DFT results

## boundary diffusion of H along the Σ13 (510)[001] symmetric tilt GB in body-centered cubic Mo
r2SCAN meta-GGA results
remark: this method missed its lab check
migration barrier of the interstitial H (along [001]): 0.33 eV
migration barrier of the interstitial H (along [1-50]): 1.19 eV